crystal, symmetry, system, functional, remark, pair interaction energy E_int (negative values indicate attraction) [eV]
Sc9Al6C2N13, "Cm, No. 8", widely separated impurity pair, PW91, doubtful: it includes the strain energy of another functional's geometry, -0.086
Sc6Ga2CN7, Cm, far pair, PBEsol, doubtful: it includes the strain energy of another functional's geometry, 0.285
Ge15P, "Fmm2, No. 42", intermediate pair configuration, PET-OMat-S (machine-learned potential), -, 0.181
CdPd5Au3In3Sn3, "Cm, No. 8", dopants on nearby sites, MACE-MPA-0 (machine-learned potential), -, -0.274
In2Ga6Te2SbSe5, "Cm, No. 8", widely separated impurity pair, r²SCAN+D4, doubtful: it includes the strain energy of another functional's geometry, 0.496
Sr6Si4Sb7Se, "P1, No. 1", widely separated impurity pair, PET-OMat-S (machine-learned potential), -, 0.172
Si5PC2, P1, middle pair, PET-OMAD-S (machine-learned potential), -, -0.211
Sc9Al9S2N16, "P31m, No. 157", widely separated impurity pair, LDA, doubtful: it includes the strain energy of another functional's geometry, -0.281